Computed values

compound, system, functional, remark, result
cyclo-CCCH2CHCCHCH2CH adsorption structure on Pt(111), -, optB88-vdW//rev-vdW-DF2, the same calculation in rev-vdW-DF2 missed its lab check, ΔE_form (ref. CH4(g) and H2(g)) 8.10 eV
SiH3SiH2SiH2 adsorbed on Si-terminated tetragonal WSi2(112) precovered with 14.5 Si per nm², 1.24 nm² cell, optB88-vdW//rev-vdW-DF2, the same calculation in rev-vdW-DF2 missed its lab check on clean surfaces; an adsorbed state may be short-lived; the search may have missed a lower arrangement of the layer, ΔE_form (ref. SiH4(g) and H2(g)) -1.17 eV; change in adsorption energy relative to the clean surface (positive = weaker binding) -0.07 eV
NH2NH adsorbed on Ru(10-15) precovered with 0.6 cymene per nm², "1.69 nm² cell, cymene: p-cymene", rev-vdW-DF2, this method missed its lab check on clean surfaces; the search may have missed a lower arrangement of the layer, ΔE_form (ref. NH3(g) and H2(g)) 0.27 eV
O interstitial near the amorphous La2O3/amorphous SiO2 interface, "2.7 Å into the amorphous La2O3 from interface 1, bonded to 2 La + 1 O at charge 0, bonded to 3 La + 1 Si at charge -2, Fermi level at the VBM of amorphous La2O3, against O2 molecules", r²SCAN, one site in one model; includes a wider rearrangement of the stack; the defect moves or rebonds away from this site; not converged with the cell's size; not checked against measurements, E_f (q = -2) 1.33 eV
SiFN(CH3)2 on Si/Ti-terminated Ti5Si3(0001), -, optB88-vdW//rev-vdW-DF2, the same calculation in rev-vdW-DF2 missed its lab check; the program warned about an electronic state, "formation energy referenced to gas-phase CH4, NH3, SiH4, HF and H2 -1.93 eV"
AlH(dmap) adsorbed on Ni(111), dmap: 1-dimethylamino-2-propoxide, r²SCAN+rVV10//rev-vdW-DF2, "the same calculation in rev-vdW-DF2 missed its lab check; some starts fell apart, so it may be short-lived", "E_form (ref. Al(s), CH4(g), H2O(g), NH3(g), H2(g)) 2.51 eV"
interstitial O2 molecule in a-InZnO with In:Zn = 2:1, "at a site beside a void where it rests at charge 0 as a triplet O2 molecule, with O bonded to Zn at 2.45 Å, and O bonded to In at 2.59 Å, Fermi level at the conduction band minimum, against O2 gas", r²SCAN, "a learned potential made the glass; not checked against measurements, and a related check on crystals missed; without dispersion; one site in one model; in a larger cell the conduction band may take its electrons", E_f (q = -2) 1.15 eV
N(CH3)2 adsorbed on Al/Ru-terminated RuAl(110), -, optB88-vdW//rev-vdW-DF2, the same calculation in rev-vdW-DF2 missed its lab check, "energy of formation from CH4(g), NH3(g) and H2(g) 1.21 eV"
adsorbed OOH on Mo(110) with preadsorbed O at 10.7 atoms/nm², in-plane cell area 1.12 nm², RPBE//rev-vdW-DF2, "the same calculation in rev-vdW-DF2 missed its lab check on clean surfaces; a bond is so stretched that an adsorbate may be little more than its pieces; a pose with a barely broken bond is lower; includes a transfer of charge that depends on the cell, and is probably overstated; an adsorbed state may be short-lived; the layer has a lower arrangement that the search missed", ΔE_form (ref. H2O(g) and H2(g)) 2.65 eV
single O vacancy in the near-interface region of an amorphous SiO2/(010)-oriented β-Ga2O3 structure, "3.1 Å into the amorphous SiO2 from interface 1, at a site bonded to 2 Si, Fermi level at the VBM of β-Ga2O3, against O2 molecules", HSE, one site in one model; a nearby site is lower; a lower state of another sort isn't counted; not checked against measurements, E_f (q = +2) 0.82 eV; E_f (q = +1) 3.92 eV
chlorine substituting for oxygen in amorphous indium gallium oxide with In:Ga = 3:1, "on a fourfold O site with Ga (1.89, 1.98 Å) and In (2.15, 2.45 Å) neighbors in the pristine host, Fermi energy at the conduction band edge, with respect to ½Cl2 and ½O2", r²SCAN, a learned potential made the glass; not checked against measurements; one site in one model; includes a lasting rearrangement of the glass, E_f (q = +1) 1.68 eV
CH adsorbed on Al/Ni-terminated NiAl(110) precovered with 5.3 Al(CH3) per nm², 0.94 nm² cell, optB88-vdW//rev-vdW-DF2, the same calculation in rev-vdW-DF2 missed its lab check on clean surfaces, ΔE_form (ref. CH4(g) and H2(g)) 1.49 eV; change in adsorption energy relative to the clean surface (positive = weaker binding) 0.05 eV
O vacancy holding one H in amorphous In-Hf oxide (In:Hf = 5:1), "mean over 3 sites with 3 In around the site, Fermi level at the conduction band minimum, against ½O2 and ½H2", HSE, a learned potential made the glass; not checked against measurements, E_f (q = +1) 2.69 eV
Al(CH3) adsorbed on Al/Cu-terminated θ-CuAl2(101), -, rev-vdW-DF2, this method missed its lab check, "formation energy relative to Al(s), CH4(g) and H2(g) 0.21 eV"
Al on Ga's site near the interface of Al2O3 on GaN(0001), "6.1 Å into the GaN from interface 1, the Ga face, (0001), of GaN against Al2O3, at a site bonded to 4 N, Fermi level at the VBM of GaN, against fcc Al and α-Ga", r²SCAN, one site in one model; not checked against measurements, E_f (q = 0) -1.92 eV
"SiH2Cl(ads) on (Ni,Si)-terminated NiSi(111) with Cl preadsorbed at 6.9 nm⁻²", in-plane cell area 1.16 nm², r²SCAN+rVV10//rev-vdW-DF2, the same calculation in rev-vdW-DF2 missed its lab check on clean surfaces, "energy of formation from SiH4(g), HCl(g) and H2(g) -1.34 eV; change in adsorption energy relative to the clean surface (positive = weaker binding) 0.54 eV"
Al on Si's site near the interface of SiO2 on Si(001) (model 3), "1.6 Å into the amorphous SiO2 from interface 2, at a site bonded to 4 O, Fermi level at the VBM of Si, against fcc Al and Si", HSE, one site in one model; a hybrid's energy for a metal is a doubtful reference; not checked against measurements, E_f (q = -1) 0.29 eV
CH3O adsorbed on Rh(111) precovered with 1.9 acac per nm², "1.57 nm² cell, acac: acetylacetonate", r²SCAN+rVV10//rev-vdW-DF2, the same calculation in rev-vdW-DF2 missed its lab check on clean surfaces; the slab's lower magnetic state isn't used, "energy of formation from CH4(g), H2O(g) and H2(g) 0.79 eV"
chlorine substituting for oxygen in amorphous gallium zinc oxide with Ga:Zn = 5:1, "O site originally coordinated by two Ga (1.81, 1.92 Å) and one Zn (2.02 Å), Fermi level at the CBM, referenced to ½Cl2 and ½O2", HSE06 (relaxed in HSE06), "a learned potential made the glass; not checked against measurements; one site in one model; the ion has left its site, so it's more like an interstitial near a neutral vacancy; includes a lasting rearrangement of the glass", E_f (q = -1) 3.13 eV
SiF2CH3 adsorbed on Si-terminated ZrSi2(021) (axes c < a < b), -, optB88-vdW//rev-vdW-DF2, the same calculation in rev-vdW-DF2 missed its lab check, "formation energy referenced to gas-phase CH4, SiH4, HF and H2 -3.49 eV"
interstitial N2 in a-InGaZnO with In:Ga:Zn = 5:1:6, "void-adjacent site where it sits as molecular N2 in charge state 0, one N bonded to Zn at 2.49 Å and the other to no metal, EF at the CBM, relative to N2 gas", DD-PBE0, a learned potential made the glass; not checked against measurements; without dispersion; one site in one model, E_f (q = 0) 0.89 eV
an interstitial O2 molecule in amorphous Ga-Zn oxide (Ga:Zn = 1:1), "at a site beside a void where it rests at charge 0 as a triplet O2 molecule, with O bonded to Zn at 2.36 Å, and O bonded to no metal, Fermi level at the conduction band minimum, against O2 gas", DD-PBE0, "a learned potential made the glass; not checked against measurements, and a related check on crystals missed; without dispersion; one site in one model", E_f (q = 0) 0.85 eV; E_f (q = -1) -0.74 eV; E_f (q = -2) -2.07 eV
C_i near SiO2 on polar-face 4H-SiC (model 3), "5.0 Å into the amorphous SiO2 from interface 2, the C face, (000-1), of 4H-SiC against SiO2, bonded to 1 O + 1 Si at charge +2, bonded to 1 O + 2 Si at charge -2, Fermi level at the VBM of 4H-SiC, against graphite", r²SCAN, one site in one model; includes a wider rearrangement of the stack; not checked against measurements, E_f (q = +1) 4.55 eV; E_f (q = 0) 4.22 eV; E_f (q = -1) 7.25 eV
Ti(N(CH3)2)3Cp adsorbed on Si-terminated C54-TiSi2(111) precovered with 3.3 N(CH3)2 per nm², 1.82 nm² cell, RPBE//rev-vdW-DF2, the same calculation in rev-vdW-DF2 missed its lab check on clean surfaces, formation energy referenced to the free CpTi(N(CH3)2)3 molecule 0.44 eV
an O vacancy near the interface of amorphous Al2O3 on monolayer MoS2, "3.8 Å into the amorphous Al2O3 from interface 2, at a site bonded to 3 Al, Fermi level at the VBM of monolayer MoS2, against O2 molecules", r²SCAN+rVV10, one site in one model; not converged with the cell's size; not checked against measurements, E_f (q = +1) 4.62 eV
interface-adjacent O vacancy for o-Hf0.5Zr0.5O2(100) on a-Al2O3, "3.9 Å into the amorphous Al2O3 from interface 2, at a site bonded to 3 Al, Fermi level at the VBM of orthorhombic Hf0.5Zr0.5O2, against O2 molecules", HISS, one site in one model; not converged with the cell's size; not checked against measurements, E_f (q = 0) 6.94 eV
a Ga vacancy near the interface of HfO2 on GaN(0001), "0.9 Å into the GaN from interface 1, the Ga face, (0001), of GaN against HfO2, at a site bonded to 3 N + 1 O, Fermi level at the VBM of GaN, against α-Ga", r²SCAN, one site in one model; the defect moves or rebonds away from this site; includes a wider rearrangement of the stack; not converged with the cell's size; not checked against measurements, E_f (q = +4) 2.27 eV; E_f (q = +3) 2.47 eV; E_f (q = +1) 5.15 eV
interstitial hydrogen near the interfaces of Si3N4 with the two polar faces of GaN, "3.7 Å into the GaN from interface 1, the Ga face, (0001), of GaN against Si3N4, bonded to 1 N at charge +1, bonded to 2 Ga at charge -1, Fermi level at the VBM of GaN, against H2 molecules", HSE, "one site in one model; the H stays a proton, with its electrons on the stack's own atoms; not checked against measurements", E_f (q = 0) 2.50 eV
C substituting for Hf near the a-HfO2/a-InGaZn4O7 interface, "1.2 Å into the amorphous HfO2 from interface 1, at a site bonded to 5 O, Fermi level at the VBM of amorphous InGaZn4O7, against graphite and hcp Hf", HISS, one site in one model; includes a wider rearrangement of the stack; a hybrid's energy for a metal is a doubtful reference; not checked against measurements, E_f (q = +2) 2.93 eV; E_f (q = +1) 5.69 eV
CH2CCH(CH2)O adsorbed on the Ir(100) surface, -, optB88-vdW//rev-vdW-DF2, the same calculation in rev-vdW-DF2 missed its lab check, "energy of formation from CH4(g), H2O(g) and H2(g) 3.19 eV"
SiH2CH3 adsorbed on Si-terminated TaSi2(10-12) precovered with 7.9 CH3 per nm², 1.53 nm² cell, optB88-vdW//rev-vdW-DF2, "the same calculation in rev-vdW-DF2 missed its lab check on clean surfaces; the surface itself rearranges; the layer rearranges into a higher form than its reference, and a lower one may exist; an adsorbed state may be short-lived; the layer has a lower arrangement that the search missed", "energy of formation from CH4(g), SiH4(g) and H2(g) 0.33 eV; change in adsorption energy relative to the clean surface (positive = weaker binding) 0.95 eV"
interstitial O near the interface of SiO2 on the polar faces of GaN, "0.2 Å into the GaN from interface 1, the Ga face, (0001), of GaN against SiO2, bonded to 4 Ga at charge +2, bonded to 3 Ga at charge -2, Fermi level at the VBM of GaN, against O2 molecules", HISS, one site in one model; not checked against measurements, E_f (q = 0) 0.00 eV